formula  symmetry  theory  remark  energy of mixing from TiSe2 and ZrSe2 in the P-3m1 structure [meV/atom]
ZrTi3Se8  P-3m1  LDA  doubtful: it includes the strain energy of another functional's geometry  17.08